DFT results

wurtzite gallium(III) nitride (P6_3mc, no. 186), arsenic–arsenic complex (As_N–As_N), charge +1, spin 1/2, about Cs symmetry, nucleus: Ga with 3 N at 1.92 Å and 1 As at 2.34 Å, 2.34 Å from the atom with the most spin, mean of 2 alike; DD-PBE0 on HSE06 geometries (remark: the isotropic part lacks core polarization); isotropic ⁶⁹Ga hyperfine coupling a: 106 MHz; axial ⁶⁹Ga hyperfine coupling b (A∥ = a + 2b): 26.1 MHz